Computed values

compound, space group, case, theory, remark, log10 of the vacancy concentration per host atom required to trap 50% of the H at 100 °C, log10 of the vacancy concentration per host atom required to trap 50% of the H at 400 °C, log10 of the vacancy concentration per host atom required to trap 50% of the H at 800 °C
Al1 N1 Ti2, No. 194, one H atom captured by the Al monovacancy, r2SCAN+rVV10 on rescaled r2SCAN geometries, not checked against measurements, -16.7, -9.4, -5.9